We ran r2SCAN on a-HfO2–Ta2O5–GeO2 (71.1 mol% HfO2, 20.5 mol% Ta2O5, 8.4 mol% GeO2) (remark: a learned potential made the glass) and found that its static dielectric constant is 17.9.

We ran r2SCAN on a-Al2O3–SrO–SiO2–Na2O (42.2 mol% Al2O3, 34.1 mol% SrO, 17.8 mol% SiO2, 5.9 mol% Na2O) (remark: a learned potential made the glass) and found that its static dielectric constant is 8.54.

We ran r2SCAN on amorphous Zr54Ta34Sc12 oxide (remark: a learned potential made the glass) and found that its static dielectric constant is 21.0.

We ran r2SCAN on amorphous Hf91La9 oxynitride with 42% N (remark: a learned potential made the glass) and found that its static dielectric constant is 24.1.

We ran r2SCAN on a-HfO2–MgO (67 mol% HfO2, 33 mol% MgO) (remark: a learned potential made the glass) and found that its static dielectric constant is 16.3.

When amorphous Zr81Y19 oxide is calculated with r2SCAN (remark: a learned potential made the glass), the static dielectric constant is 22.9.

We ran r2SCAN on a-B2O3–SiO2–P2O5–Li2O (42.1 mol% B2O3, 41.3 mol% SiO2, 8.7 mol% P2O5, 7.9 mol% Li2O) (remark: a learned potential made the glass) and found that its static dielectric constant is 4.41.

When a-HfO2–Nb2O5–La2O3 (84.4 mol% HfO2, 9.8 mol% Nb2O5, 5.8 mol% La2O3) is calculated with r2SCAN (remark: a learned potential made the glass), the static dielectric constant is 20.8.

When a-Si0.46Al0.33B0.21O0.78N0.64 is calculated with r2SCAN (remark: a learned potential made the glass), the static dielectric constant is 6.81.

We ran r2SCAN on a-La2O3–BaO (37.9 mol% La2O3, 62.1 mol% BaO) (remark: a learned potential made the glass) and found that its static dielectric constant is 21.0.

We ran r2SCAN on a-In2O3–SiO2 (63.9 mol% In2O3, 36.1 mol% SiO2) (remark: a learned potential made the glass) and found that its static dielectric constant is 14.1.

When a-H27N34Si39 (ρ = 2.230 g/cm³) is calculated with r2SCAN (remark: a learned potential made the glass), the static dielectric constant is 6.68.

We ran r2SCAN on amorphous Zr82Sr18 oxide (remark: a learned potential made the glass) and found that its static dielectric constant is 22.1.

We ran r2SCAN on a-Y0.8Si0.2O1.33N0.18 (remark: a learned potential made the glass) and found that its static dielectric constant is 17.2.

We ran r2SCAN on a-HfO2–La2O3–SiO2 (70.6 mol% HfO2, 17.6 mol% La2O3, 11.8 mol% SiO2) (remark: a learned potential made the glass) and found that its static dielectric constant is 18.5.

When a-ZrO2–Ta2O5–SiO2 (89 mol% ZrO2, 4.7 mol% Ta2O5, 6.3 mol% SiO2) is calculated with r2SCAN (remark: a learned potential made the glass), the static dielectric constant is 22.2.

When a-B2O3–Al2O3–SiO2 (59 mol% B2O3, 31.4 mol% Al2O3, 9.5 mol% SiO2) is calculated with r2SCAN (remark: a learned potential made the glass), the static dielectric constant is 4.75.

We ran r2SCAN on a-HfO2–Al2O3–La2O3–TiO2 (60.4 mol% HfO2, 15.7 mol% Al2O3, 10.1 mol% La2O3, 13.8 mol% TiO2) (remark: a learned potential made the glass) and found that its static dielectric constant is 17.2.

When a-SiO2–CaO (93 mol% SiO2, 7 mol% CaO) is calculated with r2SCAN (remark: a learned potential made the glass), the static dielectric constant is 4.59.

We ran r2SCAN on amorphous In41Sn23Ga19W17 oxide (remark: a learned potential made the glass) and found that its static dielectric constant is 14.9.

When amorphous Al70Zr24Si6 oxide is calculated with r2SCAN (remark: a learned potential made the glass), the static dielectric constant is 11.1.

We ran r2SCAN on a-Al0.82Hf0.18O0.67N0.62 (remark: a learned potential made the glass) and found that its static dielectric constant is 11.2.

We ran r2SCAN on a-SiO2–Na2O (87 mol% SiO2, 13 mol% Na2O) (remark: a learned potential made the glass) and found that its static dielectric constant is 4.73.

We ran r2SCAN on a-Hf0.58Y0.33Si0.09O1.29N0.36 (remark: a learned potential made the glass) and found that its static dielectric constant is 19.7.